Computed values

Calculations on an O atom (bonded to 2 In and 1 Ga at 1.80 to 2.15 Å) (the lower in coupling of 2 such) in amorphous In-Ga-Zn oxide (In:Ga:Zn = 2:1:1) (defect-free, quenched sample 3) with DFT-r2SCAN (remark: such values missed their lab check; a learned potential made the glass) yield a NQCC C_Q for ¹⁷O of 5.25 MHz and a quadrupolar asymmetry of 0.56.
Calculations on polar orthorhombic (Pca21) HfO2 with Gd on 12.5% of the cation sites and compensating vacancies on 3.12% of the O sites (stress-free, one quasi-random Hf28Gd4O62 cell, uniform polarization reversal through the tetragonal structure) with r²SCAN+rVV10 yield a mean anion displacement relative to the cations of 0.407 angstrom and an effective charge of an anion over its travel of -1.99 e.
Calculations on a surface Hf atom (bonded to F and 5 O, and to O of the adsorbate; 3.3 Å below the adsorbate-free surface's top heavy atom) beside reacted acetic acid (split into C2H3O2 (on Hf) and H (on O)) on amorphous HfO2 surface at a coverage of 6.7 F atoms per nm² (adsorbate coverage of 0.84 per nm²) with r²SCAN ΔSCF on r²SCAN+rVV10 geometries (remark: its lab check passed, but had no case like this; one small patch, and a learned potential made the glass; the surface is metastable, as it has a lower form; other products may be lower; less sure for a transition metal in a compound) yield a Hf 4f7/2 BE shift from the substrate signal of 0.29 eV, an initial-state Hf 4f7/2 chemical shift referenced to the substrate signal of 0.14 eV and a final-state (screening) contribution to the Hf 4f7/2 binding energy shift from the substrate line of 0.15 eV.
Calculations on Si impurity at the hcp Ru (11-21)[1-100] symmetric tilt GB (replacing Ru, 1.19 solute atoms per nm²) with r²SCAN + Landauer transport (remark: this method missed its lab check on pure metals' clean boundaries; may not be converged) yield an increase in resistance-area product over the clean boundary of 0.089 fΩ m², a specific resistance of 0.485 fΩ m², a mean electron reflectance of 43.2 % and a conductance per area from the Landauer formula of 0.8900 ×10¹⁵ S/m².
Calculations on heavily doped InP (F-43m) with 3.7% substitution of In by Sn ([Sn] = 7.3×10²⁰ cm⁻³) (without spin-orbit coupling, r2SCAN+rVV10 cell size and shape kept as before doping, periodically spaced neutral dopants) with DFT-r2SCAN (remark: not checked against measurements) yield a ΔE_VBM (doped minus undoped, host cores aligned) of -0.037 eV, a Bloch spectral weight of the VB edge of 99 %, a VBM weight on Sn of 0.5 %, a doping-induced conduction band edge shift (aligned at the host cores) of -0.158 eV, a spectral weight PKm(k) of the conduction band edge state of 84 % and a projection of the CBM state onto Sn of 7.8 %.
Calculations on an O atom (bonded to 2 Si at 1.62 to 1.65 Å with an angle of 140°; 3.3 Å from the defect's centre; 1.0 Å into the amorphous SiO2 from the Si/SiO2 interface at the channel's lower face) at a Si dangling bond (backed by three Si) (charge 0; spin moment 1 μB; 0.7 Å into the Si from the Si/SiO2 interface at the channel's lower face) in a stack of HfO2/SiO2 doped with Al on (001)-oriented Si with HSE06 ΔSCF (remark: atoms' shifts narrowly missed their lab check; one small model of the interface; the mean of any spin-split line) yield an O 1s binding energy shift with respect to the same atom without the defect of -0.02 eV.
With ωB97X-D3(BJ), we obtain for the gas-phase oxidative addition Ir(MeCp) + NH3 → IrH(MeCp)(NH2) an internuclear distance R(N-H) of the ruptured bond in the reaction product of 2.34 angstrom, a Mayer's bond order for the ruptured nitrogen-hydrogen bond in the reaction product of 0.00, a length of the newly formed Ir–N bond in the product of 1.90 angstrom, an Ir-N Mayer BO (bond formed, product) of 1.21, a length of the newly formed Ir–H bond in the product of 1.60 angstrom and an Ir-H Mayer BO (bond formed, product) of 0.94.
Calculations on aluminum-site iron (Fe_{Al}) in corundum (alumina) (total magnetic moment 2 μB for q = +1 and 3 μB for q = 0, metastable configuration at q = 0) with HISS (remark: a lower electronic state was found; this method missed its lab check) yield a trap level Et − Ev (+1/0) of 2.21 eV and a trap depth Ec − Et (+1/0) of 7.24 eV.
Calculations on Ti(CH3CH(CH3)O)3 adsorbed on Si-terminated C54-TiSi2(111) with optB88-vdW//rev-vdW-DF2 (remark: the same calculation in rev-vdW-DF2 missed its lab check) yield a reaction energy to form it from solid titanium and gaseous CH4, H2O and H2 of 0.81 eV.
Calculations on the decomposition of surface-bound SiHBr to surface-bound SiH and bromine adatom on Mo(111) with harmonic transition-state theory on RPBE//rev-vdW-DF2 (remark: no saddle, as the path falls straight to the products; a reactant or product has no intact minimum; further bonds break past the saddle) yield a base-10 logarithm of the per-site reverse rate constant in s⁻¹ at 300 °C and unit coverages of -6.8.
With r²SCAN+rVV10, we obtain for polar orthorhombic HfO2 (space group 29) with a cation-site Ce fraction of 6.25% ((001) film, -3% biaxial strain, Hf30Ce2O64 SQS cell, single domain, axis 1 = long axis, axis 3 ∥ P (fluorite reference)) (remark: not checked against measurements) a piezoelectric coefficient e31 of -0.66 C/m2, a piezoelectric coefficient e32 of -1.57 C/m2, a piezoelectric coefficient e15 of 0.07 C/m2 and a piezoelectric coefficient e24 of 0.86 C/m2.
With rev-vdW-DF2, we obtain for the reaction SiH3OC(CH3)(CHC(CH3)(O))* → SiH2OC(CH3)(CHC(CH3)(O))* + H* on Si-terminated PtSi(011) (axes b < a < c) (remark: this method missed its lab check; a lower, chelated state may have been missed) an activation energy from the adsorbed reactant of 0.41 eV.